First-principles data

When orthorhombic GaInSi2Sr3 (Imm2) is calculated with r2SCAN, the G is 32.7 GPa, the Young's modulus is 78.9 GPa, the Poisson's ratio (μ) is 0.21, the crystallographic density Dx is 4.19 g/cm3, the bulk modulus B is 44.3 GPa and the universal anisotropy factor AU is 0.16.